Simulation summary

With Boltzmann equation in r²SCAN+U, with Mo's mass set to 45, we obtain for MoBO₃ (R3̄c) (temperature: 300, mass of: Mo, mass: 45.0) a mean width of the phonons, as a share of their frequency, at 300 K by the Boltzmann equation in r2SCAN+U, with one element's mass changed of 0.51 %, a share of the lattice thermal conductivity that is tunnelling between modes at 300 K by the Boltzmann equation in r2SCAN+U, with one element's mass changed of 0.91 %, a share of the heat-carrying phonons' scattering that is by four-phonon collisions at 300 K by the Boltzmann equation in r2SCAN+U, with one element's mass changed of 4.6 % and a free path beyond which half of the heat is carried at 300 K by the Boltzmann equation in r2SCAN+U, with one element's mass changed of 78.4 nm.